compound & space group & system & method & true stress σ at a tensile strain of 15% [GPa] \\
\hline
strontium fluoride & Fm-3m & CaF2-type, under uniaxial tensile stress along [100] & RPBE & 12.8 \\